Mo4Pt5Pd (space group P4/mmm) by PBEsol => bulk elastic modulus 285 GPa
Al1 Cr4 Mo1 (space group F-43m), under uniaxial strain of +0.75% in the [110] direction by HSE06 => electronic density of states near the Fermi level (within about 0.2 eV) 0.395 states/eV per atom, energy difference ΔE with respect to the unstrained lattice 0.700 meV/atom, longitudinal stress in uniaxial tension (+) or compression (−) 2.271 GPa
Ag1 Na1 Te1 (space group Cmme) by PBEsol => formation enthalpy -0.38 eV per atom
C4 Ta1 Ti2 V3 (space group P-3m1) by HISS (remark: doubtful: the cell isn't fully relaxed) => atomic volume 11.5 Å^3/atom
Ti2Co3NiSi4 (space group C222) by r²SCAN => formation enthalpy -0.57 eV per atom
In3 Mg2 (space group R-3m), (11-20)-plane biaxial strain: -3% by SevenNet-0 (machine-learned potential) => atomic volume 24.6 Å^3/atom
C20H8N2S4 (space group P21/c), at 0.5 gigapascals by HSE06+D3 => calculated minimum direct energy gap 2.642 eV
Al5 Co6 Ga1 (space group Cmmm), (001)-plane biaxial strain: +0.5% by HISS => electronic density of states near the Fermi level (within about 0.4 eV) 0.240 states/eV per atom
ordered GeSe0.8Te0.2 (space group I4/mmm) by r²SCAN => formation enthalpy -0.09 eV per atom
Ca1 P1 S3 (space group R-3), +4.5% axial strain along [1-100] at fixed cross-section by r2SCAN+D3(BJ) => energy difference ΔE with respect to the unstrained lattice 10.10 meV/atom, longitudinal stress in uniaxial tension (+) or compression (−) 3.065 GPa
La2 Ni1 Sn1 (space group Pnma) by AM05 => electronic density of states near the Fermi level (within about 0.4 eV) 0.812 states/eV per atom
Bi1 F6 Mn1 (space group R-3) by PBEsol+DMFT => largest long-lived d-shell local moment in the paramagnetic state 3.909 μ_B, max. instantaneous d moment 3.955 μ_B
Cd1 In1 Sb1 Te1 (space group R3m) by PBEsol => C44 15.15 GPa, νH 0.316, polycrystalline longitudinal elastic wave velocity vl 3.373 km s⁻¹, transverse sound velocity vt of the polycrystalline aggregate 1.750 km s⁻¹, ΘD (elastic) 179.1 K
TiMo3 (space group Fm-3m) by PET-OMat-S (machine-learned potential) => formation enthalpy -0.11 eV per atom
B2 Ce1 Co3 (space group P6/mmm), ε_biax = +3% in the (0001) plane, all other strains zero by LAK => calculated electronic band gap 0.00 eV; vs observed: unstrained B2 Ce1 Co3 (P6/mmm): band gap = 0 eV (a metal, no gap)
Ba2 Fe1 Mo1 O6 (space group P4/mmm) by HSE06 (remark: doubtful) => calculated electronic band gap 0.00 eV
C1 N2 Zn1 (space group R-3m), under uniaxial strain of -2% in the [1-100] direction by vdW-DF2 => calculated minimum direct energy gap 3.115 eV
F2 H4 K3 Rb3 (space group C2) by PBEsol+D3(BJ) => calculated minimum direct energy gap 3.546 eV
Be1 Hg1 Se4 Si1 (space group I-4) by r2SCAN+D3(BJ) (remark: doubtful: it includes the strain energy of another functional's geometry) => formation enthalpy -0.54 eV per atom
ordered ZrS0.2Se1.8 (space group P3m1), (0001)-plane biaxial strain: -1% by HSE06+D3 => atomic volume 25.3 Å^3/atom
Mg2 Mn1 N4 Zr1 (space group P2/m) by MS-PBEl (remark: doubtful) => effective mass of electrons 0.51 m0
Ge3 Hg3 Se5 Te1 (space group C2/m) by r²SCAN => atomic volume 23.7 Å^3/atom
Ge7 Pb1 Se1 Te7 (space group Cm) by HSE06 => calculated minimum direct energy gap 0.723 eV
CoCu5 (space group P4/mmm) by EAM (force field) (remark: without LO-TO splitting) => highest Γ-point phonon frequency 287 cm-1